{"formula": "O vacancy in low-density a-InGaZnO4 (density 4.75 g/cm³)", "case": "168-atom sample no. 3", "xc": "DD-PBE0 + transition-state theory with r²SCAN prefactors", "remark": "a learned potential made the glass; not checked against measurements", "log10 of the defect's diffusivity in cm²/s (at 100 °C, Fermi level at the conduction band minimum, with trapping at charge 0)": -43.7, "log10 of the defect's diffusivity in cm²/s (at 200 °C, Fermi level at the conduction band minimum, with trapping at charge 0)": -34.5, "log10 of the defect's diffusivity in cm²/s (at 300 °C, Fermi level at the conduction band minimum, with trapping at charge 0)": -28.5, "log10 of the defect's diffusivity in cm²/s (at 400 °C, Fermi level at the conduction band minimum, with trapping at charge 0)": -24.2}